Simulation summary

* HZO (space group Pc), strontium-on-hafnium substitution neighboring an yttrium-on-hafnium substitution (Sr<sub>Hf</sub>–Y<sub>Hf</sub>), polar orthorhombic phase, Hf and Zr in alternate (001) planes, charge -1, atom: Sr with 8 O at 2.33 to 3.00 Å, part of the defect: r2SCAN meta-GGA Bader charge of Sr (ground state) 1.60 e